Calculated properties

| Compound | Space group | System | Theory | Result |
|---|---|---|---|---|
| SrZnNi(PO$_{4}$)$_{2}$ | P$\bar{1}$ | - | r2SCAN+U | C$_{44}$ 54.6 GPa; C$_{55}$ 48.2 GPa; C$_{66}$ 52.3 GPa; C$_{14}$ 11.7 GPa; C$_{15}$ 17.2 GPa; C$_{16}$ 9.8 GPa |
| AlSe (aluminum monoselenide) | P$\bar{6}$m2 | - | r2SCAN+rVV10 | energy above the convex hull 11 meV/atom; cohesion energy 4.04 eV/atom; density ρ 3.52 g/cm3 |
| TaIrB | Pmma | - | DFT (r2SCAN) | ε$_{2}$ at 3 eV excluding the intraband (Drude) term 21; ε$_{2}$ at 5 eV excluding the intraband (Drude) term 13 |
| PtAu$_{2}$Sn$_{4}$ | C2/m | 119Sn Mössbauer spectrum | DFT (r2SCAN) | mean IS (vs. CaSnO$_{3}$ or SnO$_{2}$) 2.31 mm/s |
| KAuNpTe$_{3}$ | Cmcm | - | r2SCAN+rVV10 | magnetic moment per atom 0.00 μB/atom |
| Rb$_{2}$AmO$_{4}$ | I4/mmm | - | r2SCAN shifted to the HSE06 gap | n(0) 2.12; optical permittivity ε$_{opt}$ 4.49; refractive index at 589 nm 2.52; static electronic birefringence 0.326; birefringence at 589 nm 0.977; optical absorption edge at 1 μm⁻¹ (direct transitions only) 2.00 eV |
| Ni$_{5}$Ga$_{3}$Si$_{2}$ | Cmcm | - | DFT (r2SCAN) | minimum Ni–Si interatomic distance 2.35 Å; minimum Ni–Ga interatomic distance 2.39 Å |
| Zr$_{2}$VZn | P4/mmm | - | DFT (r2SCAN) | mean imaginary part of the interband dielectric function from 800 to 2500 nm 35 |
| LiTiO$_{2}$ | Fddd | - | r2SCAN+U | absolute value of eQV_zz/h at the titanium nucleus 41.6 MHz; highest nuclear quadrupole resonance frequency of titanium 8.77 MHz; electric field gradient (EFG) V$_{zz}$ at oxygen nuclei -1.79 ×10²¹ V/m²; O-site field-gradient asymmetry parameter 0.44; absolute value of eQV_zz/h at the oxygen nucleus 1.11 MHz; highest nuclear quadrupole resonance frequency of oxygen 0.320 MHz |
| V$_{6}$Cr$_{5}$Ru | Immm | - | DFT (r2SCAN) | E$_{f}$ -0.10 eV/atom |
| Zr$_{4}$PdZn | P4/mmm | - | DFT (r2SCAN) | minimum Zr–Pd interatomic distance 2.91 Å; minimum Zr–Zn interatomic distance 2.91 Å |
| KTP-type thallium titanyl phosphate | - | - | DFT (r2SCAN) | average partial charge on thallium by Bader partitioning 0.85 e; average partial charge on titanium by Bader partitioning 2.39 e; average partial charge on phosphorus by Bader partitioning 3.88 e; average partial charge on oxygen by Bader partitioning -1.42 e |